1. Hf6Sb2V (#189), pressurized to 6 GPa: rev-vdW-DF2 mean density of states in a window of roughly ±0.2 eV centred on E_F 0.730 states/eV per atom
2. Si6TaV2 (#21), pressurized to 5 GPa: SCAN mean density of states in a window of roughly ±0.2 eV centred on E_F 0.445 states/eV per atom
3. CoCuNiW (#216), keeping the WRhCoCu lattice: PBEsol+SOC (remark: doubtful) mean density of states in a window of roughly ±0.2 eV centred on E_F 0.959 states/eV per atom, maximum local spin moment 0.757 μ_B
4. FeB-type MnB (Pnma), -0.75% biaxial strain in the (010) plane: GGA-PBEsol mean density of states in a window of roughly ±0.2 eV centred on E_F 0.645 states/eV per atom, spin polarization ratio near the Fermi energy 29.90 %, maximum local spin moment 1.731 μ_B, strain energy E_s 1.939 meV per atom, mean biaxial stress (tension positive) -4.011 GPa
5. CGe7 (#215), (111)-plane biaxial strain: +1.6%: GGA-PBEsol mean density of states in a window of roughly ±0.2 eV centred on E_F 0.098 states/eV per atom, strain energy E_s 5.524 meV per atom, mean biaxial stress (tension positive) 2.786 GPa
6. GeSn2 (#225): GGA-PBEsol mean density of states in a window of roughly ±0.2 eV centred on E_F 0.401 states/eV per atom, average Fermi velocity 9.521 10⁵ m/s
7. AuLaPdSn2 (#129), +1.5% [110] uniaxial strain: HSE mean density of states in a window of roughly ±0.2 eV centred on E_F 0.308 states/eV per atom
8. CFe2SnW (#123), (001)-plane biaxial strain: -1%: DFT-LDA mean density of states in a window of roughly ±0.2 eV centred on E_F 1.117 states/eV per atom, spin polarization ratio near the Fermi energy -34.76 %, maximum local spin moment 0.895 μ_B